Simulation summary

We ran DFT (LDA) on tetragonal ScInN2 [P4/mmm, No. 123] and found that its bulk modulus B is 209 GPa.
When a neutral As vacancy (V_As) in hexagonal NaCuAs [P63/mmc, No. 194] (cell size N_atoms = 24) is calculated with DFT-r2SCAN (remark: doubtful), the density of states N(E) averaged over approximately EF ± 0.4 eV is 0.389 states/eV per atom.
When a 2D sheet of portlandite (CaH2O2) (2 monolayers) is calculated with HSE06@PBE, the ionization energy is 6.25 eV.
When a sheet of SnGeTeSe3 is calculated with DFT-PBE, the average nearest-neighbor distance ⟨dNN⟩ is 2.682 Å, the vertical height h between the lowest and highest atoms is 3.373 Å, the a is 3.745 Å, the b is 6.711 Å, the mean interatomic distance between selenium and its 3 nearest neighbouring atoms is 2.683 Å and the mean interatomic distance between tellurium and its 3 nearest neighbouring atoms is 2.888 Å.
When monoclinic VCrP2Se8 [C2, No. 5] is calculated with DFT-HSE06, the largest single-site spin moment (m_max) is 3.203 μ_B.
We ran DFT-PBEsol on a (111) slab of L12 PdCu3 (10.6 Å thick film) and found that its average nearest-neighbor distance ⟨dNN⟩ is 2.555 Å, its slab thickness between the outermost nuclei is 8.469 Å and its shortest nearest-neighbor distance is 2.532 Å.
When a (11-20) slab of trigonal Cu2AsBr [P3m1, No. 156] (7.1 Å thick film) is calculated with RPBE, the ionization energy is 3.89 eV.
We ran optB88-vdW on a neutral Re vacancy (V_Re) in tetragonal Na2Re2AsP [P4mm, No. 99] ((001)-oriented, in-plane biaxial strain of +3%, supercell size 24 atoms) and found that its density of states N(E) averaged over approximately EF ± 0.4 eV is 0.541 states/eV per atom.
We ran WC on a (11-20) slab of trigonal Al2Ni [P-3m1, No. 164] (9.7 Å thick film) and found that its work function is 4.37 eV.
We ran WC on a substitutional Sb impurity (Sb_P) in a sheet of phosphorus (with 3.12% antimony) (remark: doubtful) and found that its ionization energy is 5.96 eV.
We ran DFT-r2SCAN on Ru6Ga5Al [Pmmm] and found that its density of states N(E) averaged over approximately EF ± 0.4 eV is 0.737 states/eV per atom.
When triclinic Sn3Si5 [P1, No. 1] is calculated with DFT-PBEsol, the a is 4.128 Å, the b is 7.151 Å, the c-axis lattice parameter is 7.155 Å, the crystallographic density Dx is 4.135 g/cc, the average nearest-neighbor distance ⟨dNN⟩ is 2.442 Å and the mean interatomic distance between tin and its 4 nearest neighbouring atoms is 2.614 Å.
When Na5LiC6 [Imm2] is calculated with DFT-r2SCAN, the volume per atom is 16.7 A^3/atom.
When a (010) slab of monoclinic Pt4InSb [C2/m, No. 12] (4.0 Å thick film) is calculated with DFT-r2SCAN, the density of states N(E) averaged over approximately EF ± 0.2 eV is 0.491 states/eV per atom.
When the (11-20) surface of Mg3O2Se [P-3m1] (8.3 Å film) is calculated with DFT-PBE, the ionization energy is 4.07 eV.
We ran RPBE on a (11-20) slab of trigonal NbSi2C3 [P3m1, No. 156] (9.4 Å thick film) and found that its density of states N(E) averaged over approximately EF ± 0.2 eV is 0.247 states/eV per atom.
When the (001) surface of IrO2 [P42/mnm] (7.9 Å film) is calculated with DFT-PBE (remark: doubtful: it includes the strain energy of another functional's geometry), the surface formation energy is 2.48 J m-2.
When a (110) slab of orthorhombic MnFeNi [Pmmm, No. 47] (4.0 Å thick film) is calculated with DFT-PBEsol (remark: doubtful), the density of states N(E) averaged over approximately EF ± 0.2 eV is 1.293 states/eV per atom, the degree of spin polarisation around EF is -13.70 % and the largest single-site spin moment (m_max) is 3.016 μ_B.
When a (11-20) slab of trigonal Hg2SSe [P3m1, No. 156] (6.4 Å thick film) is calculated with DFT-PBEsol, the E_vac − E_CBM is 4.45 eV.
We ran B3LYP on a Sc-for-Zr substitution (Sc_Zr) in hexagonal ZrSiC2 [P63mc, No. 186] (+1% biaxial strain in the (0001) plane (indexed on the ordered cell), 12.5% Sc doping) and found that its calculated largest energy gap near the Fermi level is 1.464 eV, its calculated E_LUMO − E_HOMO is 0.393 eV and its largest single-site spin moment (m_max) is 0.098 μ_B.
When trigonal GaAlAsSb [P3m1, No. 156] is calculated with PET-MAD-S 1.6 (machine-learned potential), the E_f is -0.31 eV per atom.
When an Au-for-Pt substitution (Au_Pt) in tetragonal Ti2Pt2GeSi [P-4m2, No. 115] (1 out of 16) is calculated with DFT-r2SCAN (remark: doubtful: the moment doesn't fit the electron count, so bands are partly filled on this k-mesh), the total spin magnetic moment of the cell is 0.770 μ_B and the largest single-site spin moment (m_max) is 0.097 μ_B.
We ran DFT-r2SCAN on trigonal BaSr2Nb3O9 [P-3m1, No. 164] (remark: doubtful: it includes the strain energy of another functional's geometry) and found that its enthalpy of mixing ΔH_mix from the Pm-3m end members SrNbO3 and BaNbO3 is 2.499 meV/atom.
We ran PET-OMat-S (machine-learned potential) on Si substituting for Ga in InGaAl2O6 [R3] (1 in 4) and found that its substitution energy E_sub is -0.82 eV.